Simulation summary

We ran r²SCAN+rVV10 on a monoclinic Cs$_{6}$GaSb$_{3}$(10-1) slab (space group P2$_{1}$/m) (terminated by Cs over Cs and Ga, from the bulk band edges) and found that its electron affinity (EA) is 1.34 eV.

We ran r2SCAN on an orthorhombic La$_{2}$Al$_{4}$O$_{9}$(010) slab (space group Pbam) (terminated by La over 2 O and Al, from the bulk band edges) and found that its electron affinity (EA) is -0.18 eV.

We ran HSE06 on a rhombohedral AgInS$_{2}$(11-20) slab (space group R-3m) (terminated by AgInS$_{2}$ over AgInS$_{2}$, from the bulk band edges) and found that its electron affinity (EA) is 5.12 eV.

When a triclinic AgPdF$_{6}$(111) slab (space group P-1) (terminated by 0.5 F (out of AgPdF$_{2}$) over a half-occupied layer of F, a half-occupied layer of AgPdF$_{2}$, a half-occupied layer of F, 2 F, AgPdF$_{1.5}$ (out of AgPdF$_{2}$) and 2 F, from the bulk band edges) is calculated with r2SCAN, the electron affinity (EA) is 8.52 eV.